DFT results

formula, symmetry, theory, remark, energy of mixing from Ag3InTiSe4 and Cu3InTiSe4 in the P-43m structure [meV/atom]
Cu2AgInTiSe4, P-42m, SCAN, doubtful: the cell and its end members may not have kept one structure, -24.63